First-principles data

crystal, space group, method, volume [Å3/atom]
tetragonal ordered AlAs0.5P0.5, P-4m2, GGA-PBEsol, 21.7